Q: What does DFT (PBEsol) give for In₂AlGaTe₄ (C2, #5)?
A: The shear modulus (Hill average) is 7.21 GPa, the Young's modulus (Hill average) is 16.86 GPa, the Poisson's ratio (Hill average) is 0.169, the longitudinal speed of sound in a polycrystal is 1.831 km/s, the transverse speed of sound in a polycrystal is 1.156 km/s and the elastic Debye temperature is 119.0 K.